Simulation summary

CH₄O₂Se [#2] by r2SCAN+rVV10 → net magnetization 0.0 Bohr magnetons per atom
MgCoO2 [P4/mmm] by r2SCAN+U → average volume per atom 9 A^3/atom
lithium iridium sulfide LiIrS₂ [#164] by DFT-HSE06 → calculated direct gap Eg^dir 2.38 eV, D_calc 6.94 g cm⁻³
calcium samarium nitride CaSm₃N [#221] by DFT-r2SCAN (remark: 4f moments left out) → maximum magnetic moment on an individual atom 0.15 Bohr magnetons, saturation magnetization 0.11 T, spin polarization ratio at the Fermi energy (absolute value) 4 %, min(E_non-FM) − EFM 9 meV per magnetic atom